| Compound | Symmetry | System | Theory | Remark | Result |
|---|---|---|---|---|---|
| Ta2Be | I4/mcm, no. 140 | r²SCAN geometry | hybrid DFT (HSE06) | - | product ρλ of resistivity and mean free path (constant mean free path, along a) 15.5 ×10⁻¹⁶ Ω m²; product ρλ of resistivity and mean free path (constant mean free path, along c) 10.3 ×10⁻¹⁶ Ω m²; product ρλ of resistivity and mean free path (constant mean free path, from the conductivity's mean over directions) 13.3 ×10⁻¹⁶ Ω m² |
| B2 MgAg | Pm-3m, no. 221 | - | hybrid DFT (HSE06) | not checked against measurements | product ρλ of resistivity and mean free path (constant mean free path) 9.17 ×10⁻¹⁶ Ω m² |
| A7 elemental phosphorus | R-3m, no. 166 | r²SCAN geometry | DFT-PBEsol | without dispersion, so weakly bound layers or chains may lie too far apart | product ρλ of resistivity and mean free path (constant mean free path, along a) 28.6 ×10⁻¹⁶ Ω m²; product ρλ of resistivity and mean free path (constant mean free path, along c) 31.6 ×10⁻¹⁶ Ω m²; product ρλ of resistivity and mean free path (constant mean free path, from the conductivity's mean over directions) 29.5 ×10⁻¹⁶ Ω m² |
| C14 ZrOs2 | - | r²SCAN geometry | LAK | - | product ρλ of resistivity and mean free path (constant mean free path, along a) 20.2 ×10⁻¹⁶ Ω m²; product ρλ of resistivity and mean free path (constant mean free path, along c) 11.0 ×10⁻¹⁶ Ω m²; product ρλ of resistivity and mean free path (constant mean free path, from the conductivity's mean over directions) 15.8 ×10⁻¹⁶ Ω m² |
| pentatungsten trisilicide (W5Si3) | I4/mcm, no. 140 | - | TASK | not checked against measurements | product ρλ of resistivity and mean free path (constant mean free path, along a) 15.2 ×10⁻¹⁶ Ω m²; product ρλ of resistivity and mean free path (constant mean free path, along c) 17.9 ×10⁻¹⁶ Ω m²; product ρλ of resistivity and mean free path (constant mean free path, averaged over directions) 16.0 ×10⁻¹⁶ Ω m² |
| cubic Laves phase Au2Pb | - | r²SCAN geometry | hybrid DFT (HSE06) | - | product ρλ of resistivity and mean free path (constant mean free path) 28.3 ×10⁻¹⁶ Ω m² |
| LaPd2Ge2 | I4/mmm, no. 139 | r²SCAN geometry | hybrid DFT (HSE06) | - | product ρλ of resistivity and mean free path (constant mean free path, along a) 15.8 ×10⁻¹⁶ Ω m²; product ρλ of resistivity and mean free path (constant mean free path, along c) 8.55 ×10⁻¹⁶ Ω m²; product ρλ of resistivity and mean free path (constant mean free path, from the conductivity's mean over directions) 12.3 ×10⁻¹⁶ Ω m² |
| Hf2CoP | P21/m, no. 11 | r2SCAN-relaxed structure, b < a < c | LAK | - | product ρλ of resistivity and mean free path (constant mean free path, from the conductivity's mean over directions) 15.3 ×10⁻¹⁶ Ω m² |
| FeB-type hafnium monosilicide | - | r2SCAN-relaxed structure, b < c < a | hybrid DFT (HSE06) | - | product ρλ of resistivity and mean free path (constant mean free path, along a) 34.0 ×10⁻¹⁶ Ω m²; product ρλ of resistivity and mean free path (constant mean free path, along b) 30.3 ×10⁻¹⁶ Ω m²; product ρλ of resistivity and mean free path (constant mean free path, along c) 35.3 ×10⁻¹⁶ Ω m²; product ρλ of resistivity and mean free path (constant mean free path, from the conductivity's mean over directions) 33.1 ×10⁻¹⁶ Ω m² |
| Heusler Ni2CuSn | - | r²SCAN geometry | LAK | the lattice has imaginary phonons at 295 K in one or more functionals | product ρλ of resistivity and mean free path (constant mean free path) 7.12 ×10⁻¹⁶ Ω m² |
| HfAu | P4/nmm, no. 129 | r²SCAN geometry | hybrid DFT (HSE06) | - | product ρλ of resistivity and mean free path (constant mean free path, along a) 12.1 ×10⁻¹⁶ Ω m²; product ρλ of resistivity and mean free path (constant mean free path, along c) 26.0 ×10⁻¹⁶ Ω m²; product ρλ of resistivity and mean free path (constant mean free path, from the conductivity's mean over directions) 14.8 ×10⁻¹⁶ Ω m² |
| Pd5Ga3 | Pbam, no. 55 | relaxed using the r2SCAN functional, c the shortest axis and b the longest | hybrid DFT (HSE06) | - | product ρλ of resistivity and mean free path (constant mean free path, along a) 19.2 ×10⁻¹⁶ Ω m²; product ρλ of resistivity and mean free path (constant mean free path, along b) 20.5 ×10⁻¹⁶ Ω m²; product ρλ of resistivity and mean free path (constant mean free path, along c) 15.0 ×10⁻¹⁶ Ω m²; product ρλ of resistivity and mean free path (constant mean free path, from the conductivity's mean over directions) 17.9 ×10⁻¹⁶ Ω m² |
| Mg3Au | P63/mmc | r2SCAN structure | DFT (r2SCAN) | - | product ρλ of resistivity and mean free path (constant mean free path, along a) 13.1 ×10⁻¹⁶ Ω m²; product ρλ of resistivity and mean free path (constant mean free path, along c) 20.0 ×10⁻¹⁶ Ω m²; product ρλ of resistivity and mean free path (constant mean free path, from the conductivity's mean over directions) 14.8 ×10⁻¹⁶ Ω m² |
| HfPdGa | P-62c, no. 190 | r²SCAN geometry | r2SCAN + spin-orbit coupling | - | product ρλ of resistivity and mean free path (constant mean free path, along a) 99.8 ×10⁻¹⁶ Ω m²; product ρλ of resistivity and mean free path (constant mean free path, along c) 18.8 ×10⁻¹⁶ Ω m²; product ρλ of resistivity and mean free path (constant mean free path, from the conductivity's mean over directions) 41.0 ×10⁻¹⁶ Ω m² |
| ditungsten nitride (W2N) | I41/amd, no. 141 | r²SCAN geometry | LAK | the lattice has imaginary phonons at 295 K in one or more functionals | product ρλ of resistivity and mean free path (constant mean free path, along a) 8.28 ×10⁻¹⁶ Ω m²; product ρλ of resistivity and mean free path (constant mean free path, along c) 10.7 ×10⁻¹⁶ Ω m²; product ρλ of resistivity and mean free path (constant mean free path, from the conductivity's mean over directions) 8.96 ×10⁻¹⁶ Ω m² |
| Nb5B6 | Cmmm | r2SCAN structure, axes a < c < b | r2SCAN + spin-orbit coupling | - | product ρλ of resistivity and mean free path (constant mean free path, along a) 11.7 ×10⁻¹⁶ Ω m²; product ρλ of resistivity and mean free path (constant mean free path, along b) 12.6 ×10⁻¹⁶ Ω m²; product ρλ of resistivity and mean free path (constant mean free path, along c) 14.0 ×10⁻¹⁶ Ω m²; product ρλ of resistivity and mean free path (constant mean free path, from the conductivity's mean over directions) 12.7 ×10⁻¹⁶ Ω m² |